DFT results

Sc$_{2}$AgSe$_{4}$ (Fd$\bar{3}$m, No. 227) by r2SCAN+rVV10 -> formation enthalpy -1.37 eV atom⁻¹
BeB$_{2}$ (Cmcm, No. 63) by r2SCAN+rVV10 -> net spin moment 0.00 μ_B/atom
BaNiO2 (Cmcm) by r2SCAN+U -> current spin polarization along the optimal direction 0.0 %, max. AM spin splitting 0.00 eV, average altermagnetic spin splitting 0.000 eV
Zn$_{2}$Au$_{4}$Gd (I4/mmm, No. 139) by r²SCAN -> net spin moment 1.04 μ_B/atom
HgYCsTe$_{3}$ (Cmcm, No. 63) by HSEsol -> net spin moment 0.00 μ_B/atom
LiMg2MnO4 (C2/c) by GGA-PBE -> site magnetic moment (max.) 3.15 μB, magnetisation μ$_{0M}$ 0.00 T, ferromagnetic stabilization energy relative to the lowest competing magnetic order -12 meV per magnetic atom
HfBaSe$_{3}$ (Pnma, No. 62) by HSE -> calculated direct band gap 1.07 eV
double perovskite NbEuBa$_{2}$O$_{6}$ (I4/m, No. 87) by r²SCAN -> mass density 6.61 g cm⁻³, formation energy ΔE$_{cp}$ relative to the most competing phases -43 meV atom⁻¹, cohesive energy of the solid 6.16 eV atom⁻¹; vs measured: NbEuBa2O6 (Fm-3m): density = 6.75 g/cm³
AlKRb$_{2}$F$_{6}$ (Fm$\bar{3}$m, No. 225) by HSE -> calculated E$_{g}$ 8.90 eV
EuGaCl3 (Cmcm) by r2SCAN+U, with Eu²⁺ and U = 5 eV -> position of the lowest unoccupied 4f level (r2SCAN+U) 11.0 eV, r2SCAN+U energy of the highest occupied 4f state 0.5 eV
SrTi2N2Br4 (P21/m) by r2SCAN+rVV10 -> mass density 4.14 g cm⁻³, formation energy ΔE$_{cp}$ relative to the most competing phases 88 meV atom⁻¹, cohesive energy of the solid 4.85 eV atom⁻¹
AlF$_{3}$ (Cmmm, No. 65) by r²SCAN -> net spin moment 0.00 μ_B/atom